Calculated properties

HSE06-D3(BJ)//r²SCAN+rVV10 gives the reaction MgCp2 → Mg(C5H5)* + C5H5* (dissociative adsorption) on bare p(2×2) reconstruction of Si(100), dimers buckled (1.18 nm² cell) (remark: not checked against measurements) a reactant adsorption energy (negative if bound) of -1.27 eV, an energy change on going from the separated reactants to the product of -1.78 eV and a best-site reaction energy, separated reactants to product (best of the sites found) of -2.30 eV. rev-vdW-DF2//r²SCAN+rVV10 gives the reaction O-SiH2(NEt2)* + NH3 → O-SiH2(NH2)* + HNEt2 (co-reactant's ligand exchange; following O-H* + SiH2(NEt2)2 → O-SiH2(NEt2)* + HNEt2; the grafted Si is bonded to one O of the surface) on α-cristobalite SiO2(101) with 4.9 single silanols per nm² (1.63 nm² cell) (remark: not checked against measurements) a reactant adsorption energy (negative if bound) of -0.52 eV, an E_rxn (separated products vs. separated reactants) of 0.11 eV, an E_rxn at the most stable site found (separated products vs. separated reactants) of 0.02 eV, an energy of the adsorbed products relative to the separated reactants, before desorption of -0.35 eV and an energy needed to release the adsorbed product into the gas phase of 0.46 eV. r²SCAN+rVV10 predicts that the etch step *NH + HCl(g) → Cl (on 1 Al) + *NH-H (HCl splitting its H-Cl bond; once the site has reacted with 1 HCl) on uncovered AlN (10-10) crystal face (0.93 nm² cell) (remark: not checked against measurements) has an E_ads of the reactant (negative if bound) of -0.61 eV and an E_rxn (product minus isolated reactants) of -2.32 eV. ωB97M-V//r²SCAN+rVV10 predicts that the reaction GeH4(g) + Cl* → H* + GeH3Cl(g) (exchange with a surface group; the two bonds swap partners) at a surface Si atom on chlorine-terminated Si(001)-2×1 surface with one germanium atom just beneath the reaction site (2.36 nm² cell) (remark: not checked against measurements) has a reactant adsorption energy (negative if bound) of -0.14 eV, an E_rxn (separated products vs. separated reactants) of 0.25 eV, an energy of the adsorbed products relative to the separated reactants, before desorption of 0.09 eV and an energy needed to release the adsorbed product into the gas phase of 0.16 eV. HSE06-D3(BJ)//r²SCAN+rVV10 gives the ligand transfer F* + SiBr4 → Br* + SiFBr3, which hands Br to a top Hf atom (originally bonded to 5 F and 1 O) on a-HfO2 with 6.7 F/nm² (1.19 nm² cell) (remark: not checked against measurements; one patch of a glass that a learned potential made; the surface is metastable, as it has a lower form) a reactant adsorption energy before reaction (negative means binding) of -0.96 eV, a reaction energy at infinite separation of both reactants and products of -0.30 eV, a ΔE from separated reactants to adsorbed products, prior to desorption of -1.12 eV and an energy of the desorbed gaseous product relative to its adsorbed state of 0.82 eV. RPBE//r²SCAN+rVV10 predicts that the reaction H2(g) + Cl* → H* + HCl(g) (exchange with a surface group; the two bonds swap partners) at a surface Si atom at a step's edge on bilayer-stepped 4H-SiC(000-1), otherwise H-saturated (a neighbouring Si bears H, 2.62 nm² cell) (remark: not checked against measurements) has a reactant adsorption energy (negative if bound) of 0.01 eV, an E_rxn (separated products vs. separated reactants) of 0.66 eV, an energy of the adsorbed products relative to the separated reactants, before desorption of 0.63 eV and an energy needed to release the adsorbed product into the gas phase of 0.03 eV. rev-vdW-DF2//r²SCAN+rVV10 predicts that the ligand transfer F* + SiCl4 → Cl* + SiFCl3, which hands Cl to a top Ti atom (originally bonded to 4 O and 2 F) on fluorinated anatase TiO2(101) surface bearing 10.3 F per nm² (1.16 nm² cell) (remark: not checked against measurements) has a reactant adsorption energy before reaction (negative means binding) of -0.28 eV, a reaction energy at infinite separation of both reactants and products of -0.30 eV, a ΔE from separated reactants to adsorbed products, prior to desorption of -0.55 eV and an energy of the desorbed gaseous product relative to its adsorbed state of 0.25 eV. HSE06-D3(BJ)//r²SCAN+rVV10 with a ωB97M-V cluster correction predicts that the reaction Ga(CH3)3(g) → Ga(CH3)2* + CH3* (dissociative adsorption) at the two atoms of one dimer (bare Ge and bare Ge) on H-terminated Ge(001)-(2×1) except at the reaction site (2.56 nm² cell) (remark: not checked against measurements) has a reactant adsorption energy (negative if bound) of -0.74 eV and an energy change on going from the separated reactants to the product of -2.30 eV. rev-vdW-DF2//r²SCAN+rVV10 predicts that the etch step (*N)SiF3 + HCl(g) → *NH + SiClF3(g) (HCl breaking the last Si-N back bond; once the site has reacted with 2 HF) on amorphous Si3N4 surface with 4.3 F/nm² and 4.3 NH/nm² (at the Si that starts bonded to F at 1.57, F at 1.57, F at 1.58 and N at 1.68 Å, whose 1.68 Å bond breaks, 1.16 nm² cell) (remark: not checked against measurements; one patch of a glass that a learned potential made; one site of one small amorphous model; the reference surface relaxed to a lower form; the surface is metastable, as it has a lower form) has an E_ads of the reactant (negative if bound) of -0.32 eV. ωB97M-V//r²SCAN+rVV10 gives the etch step *AlCl + HCl(g) → *AlCl-Cl + H (on 1 O) (HCl splitting its H-Cl bond; once the site has reacted with 1 HCl) on bare (0001) surface of α-Al2O3 (1.37 nm² cell) (remark: not checked against measurements) a reactant adsorption energy before reaction (negative means binding) of -0.80 eV and an energy change from the separated reactants to the product of -0.24 eV.